r²SCAN+rVV10 run on lone O2 molecule on free-standing graphene with an N_4-divacancy complex, i.e. 4 rim atoms replaced by N, dissociated and chemisorbed (remark: one such state, which may not be the lowest) finished: centre-of-mass height above the mid-plane of the sheet = 0.00 Å, centre-of-mass distance from the centre of the defect measured parallel to the sheet = 0.97 Å, Bader charge of the molecule's atoms together = -0.99 e, minimum distance between O of the molecule and N of the sheet = 1.26 Å, O-O distance between the molecule's formerly bonded atoms = 2.601 Å, largest sheet-atom displacement = 0.78 Å